Crystal & Space group & Case & Theory & Remark & Result \\
\hline
wurtzite AlN & P63mc & S on N's site next to Zr on Al's site, charge 0, spin 1, about C3v symmetry, nucleus: Zr with 4 N at 2.12 to 2.46 Å and 1 S at 2.43 Å, part of the defect and with the most spin & DD-PBE0 on HSE06 geometries & - & spin-up minus spin-down electron count in the atom's Voronoi cell 1.039 electrons \\
Si & - & substitutional Au adjacent to vanadium at an interstitial site, charge +2, spin 1, about C2v symmetry, nucleus: Si with 3 Si at 2.35 to 2.39 Å, 1 V at 2.45 Å and 1 Au at 2.48 Å, 2.45 Å from the atom with the most spin, mean of 2 alike & DD-PBE0 on HSE06 geometries & - & spin-up minus spin-down electron count in the atom's Voronoi cell -0.061 electrons \\
hexagonal La$_{2}$O$_{3}$ & No. 164 & Sc$_\text{La}$, charge -1, spin 1/2, about Cs symmetry, nucleus: La with 7 O at 2.36 to 2.84 Å, 5.34 Å from the atom with the most spin & HSE06 & the cell is far too small for this state & spin-up minus spin-down electron count in the atom's Voronoi cell 0.061 electrons; integrated p spin density inside the atomic PAW sphere 0.002 electrons; atomic d spin population ρ$_{d}$ (PAW sphere) 0.025 electrons; f-projected spin magnetization within the atom's PAW sphere 0.007 electrons \\
3C-SiC & No. 216 & N$_\text{C}$-V$_\text{Si}$ pair, 3C polytype, charge -1, spin 1, about C3v symmetry, nucleus: Si with 4 C at 1.88 to 1.89 Å, 4.66 Å from the atom with the most spin, mean of 6 alike & PBEsol on HSE06 geometries & - & spin-up minus spin-down electron count in the atom's Voronoi cell 0.005 electrons \\
monoclinic HfO$_{2}$ & - & In$_\text{Hf}$-H$_\text{i}$ pair, charge -1, spin 1/2, about C1 symmetry, nucleus: Hf with 7 O at 2.10 to 2.24 Å and 1 H at 2.38 Å, with the most spin & HSE06 & this charge is never the stable one & spin-up minus spin-down electron count in the atom's Voronoi cell 0.301 electrons; PAW-sphere s spin population of the atom 0.002 electrons; integrated p spin density inside the atomic PAW sphere 0.003 electrons; atomic d spin population ρ$_{d}$ (PAW sphere) 0.265 electrons \\
rutile TiO2 & P42/mnm & Os on Ti's site, charge 0, spin 1, about D2h symmetry, nucleus: Ti with 6 O at 1.92 to 1.97 Å, 3.59 Å from the atom with the most spin, mean of 4 alike & DD-PBE0 on HSE06 geometries & - & spin-up minus spin-down electron count in the atom's Voronoi cell 0.005 electrons \\
GaP & - & Mg$_\text{Ga}$-O$_\text{P}$ pair, charge -1, spin 1/2, about Cs symmetry, nucleus: Ga with 3 P at 2.36 to 2.38 Å, with the most spin & HSE06 & - & spin-up minus spin-down electron count in the atom's Voronoi cell 0.419 electrons; PAW-sphere s spin population of the atom 0.123 electrons; integrated p spin density inside the atomic PAW sphere 0.214 electrons; atomic d spin population ρ$_{d}$ (PAW sphere) -0.002 electrons \\
GaAs & - & Ga$_\text{As}$-Ga$_\text{As}$ pair, charge +1, spin 1/2, about Cs symmetry, nucleus: Ga with 4 As at 2.44 to 2.45 Å, 5.72 Å from the atom with the most spin, mean of 2 alike & HSE06 & the ground state is unsure & spin-up minus spin-down electron count in the atom's Voronoi cell 0.021 electrons; PAW-sphere s spin population of the atom 0.002 electrons; integrated p spin density inside the atomic PAW sphere 0.016 electrons; atomic d spin population ρ$_{d}$ (PAW sphere) 0.003 electrons \\
beta-Ga$_{2}$O$_{3}$ & No. 12 & Fe$_\text{Ga}$-Zn$_\text{Ga}$ pair, charge +1, spin 3/2, on the Ga site with 4 O at a mean 1.84 Å and the Ga site with 6 O at a mean 2.00 Å, about C1 symmetry, nucleus: Fe with 6 O at 1.72 to 2.00 Å, part of the defect and with the most spin & PBEsol on HSE06 geometries & the ground state is unsure & spin-up minus spin-down electron count in the atom's Voronoi cell 2.141 electrons \\
beta-Si3N4 & P63/m & Hg on Si's site, charge -3, spin 1/2, about Cs symmetry, nucleus: Hg with 3 N at 2.21 to 2.42 Å, part of the defect and with the most spin & DD-PBE0 on HSE06 geometries & this charge is never the stable one & spin-up minus spin-down electron count in the atom's Voronoi cell 0.457 electrons \\
zircon-type HfSiO$_{4}$ & - & Ti$_\text{Hf}$-Y$_\text{Hf}$ pair, charge 0, spin 1/2, about C1 symmetry, nucleus: Ti with 8 O at 1.96 to 2.57 Å, part of the defect, 2.18 Å from the atom with the most spin & r2SCAN on HSE06 geometries & - & spin-up minus spin-down electron count in the atom's Voronoi cell -0.023 electrons \\
sapphire (Al$_{2}$O$_{3}$) & - & Ca$_\text{Al}$-F$_\text{O}$ pair, charge +1, spin 1/2, about C1 symmetry, nucleus: F with 2 Al at 1.83 to 1.99 Å and 1 Ca at 2.10 Å, part of the defect, 5.73 Å from the atom with the most spin & HSE06 & - & spin-up minus spin-down electron count in the atom's Voronoi cell 0.000 electrons \\